compound, symmetry, case, theory, remark, result
(11-20) AgPd2La3 surface, "R-3c, no. 167", 11.5 Å thick layer, vdW-DF2, -, density of states N(E) averaged over approximately E_F ± 0.2 eV 1.067 states/eV per atom
(110) YLa4Ca surface, "P4/mmm, no. 123", 10.4 Å thick layer, r2SCAN meta-GGA, -, density of states N(E) averaged over approximately E_F ± 0.2 eV 1.575 states/eV per atom
(110) Fe3RuTi4 surface, "P4/mmm, no. 123", 8.4 Å thick layer, HSE06 hybrid DFT, -, density of states N(E) averaged over approximately E_F ± 0.2 eV 0.508 states/eV per atom
PtNi6Zn2, C2/m, "(100) surface, 15.1 Å film", r2SCAN meta-GGA, -, density of states N(E) averaged over approximately E_F ± 0.2 eV 0.810 states/eV per atom; spin polarization near E_F -49.78 %; highest spin moment of any atom 0.949 Bohr magnetons
(010) CuPdLa2 surface, "Amm2, no. 38", 7.9 Å thick layer, r2SCAN meta-GGA, -, density of states N(E) averaged over approximately E_F ± 0.2 eV 0.791 states/eV per atom
Ta4MoCr, P4/mmm, "(110) surface, 4.5 Å film", r2SCAN meta-GGA, doubtful, density of states N(E) averaged over approximately E_F ± 0.2 eV 1.096 states/eV per atom
body-centered cubic Ta, -, -, HSE06 hybrid DFT, -, density of states N(E) averaged over approximately E_F ± 0.2 eV 1.059 states/eV per atom; Fermi-surface average of v_F 7.140 10⁵ m/s
(11-20) ZnNiPdSr surface, "R3m, no. 160", 4.3 Å thick layer, DFT (PBEsol), -, density of states N(E) averaged over approximately E_F ± 0.2 eV 0.626 states/eV per atom
(110) ZrHf4C2N3 surface, "I4mm, no. 107", 4.6 Å thick layer, DFT (PBEsol), -, density of states N(E) averaged over approximately E_F ± 0.2 eV 0.431 states/eV per atom
AlIn2BSb4, "Cm, no. 8", -, BEEF-vdW, -, density of states N(E) averaged over approximately E_F ± 0.2 eV 0.069 states/eV per atom
Hf2Zr3C2N3, I4/mmm, -, rev-vdW-DF2, -, density of states N(E) averaged over approximately E_F ± 0.2 eV 0.249 states/eV per atom
HfRhAs, -, "(10-10) film, about 11 Å thick (on the ordered crystal's own axes), with Ti for the outermost Hf", r2SCAN meta-GGA, -, density of states N(E) averaged over approximately E_F ± 0.2 eV 0.612 states/eV per atom
(110) FeB-type ZrSi surface, -, 8.3 Å thick layer, r2SCAN meta-GGA, -, density of states N(E) averaged over approximately E_F ± 0.2 eV 0.450 states/eV per atom
Mg3La3PdIn2, -, "(10-10) film, about 13 Å thick (on the ordered crystal's own axes), with Sn for the outermost In", DFT (PBEsol), -, density of states N(E) averaged over approximately E_F ± 0.2 eV 0.943 states/eV per atom
(100) Ca2Sr3Ba4 surface, "C2/m, no. 12", 9.0 Å thick layer, vdW-DF3-opt2, -, density of states N(E) averaged over approximately E_F ± 0.2 eV 2.329 states/eV per atom
(101) Ti2Ge surface, "I4/mcm, no. 140", 11.7 Å thick layer, HSE06 hybrid DFT, -, density of states N(E) averaged over approximately E_F ± 0.2 eV 0.386 states/eV per atom